First-principles data

Formula & Space group & Method & Result \\
\hline
B₄PAsSb₂ & R3m & HSE & lattice parameter a 3.499 Å; lattice constant c 34.38 Å; theoretical density 5.367 g/cm³; mean nearest-neighbor separation 2.072 Å; min. Sb–1NN distance 2.182 Å; maximum first-shell Sb–neighbour separation r_max 2.279 Å \\
LaCuAu₂ & I4/mmm & r²SCAN & calculated electronic band gap 0.0 eV \\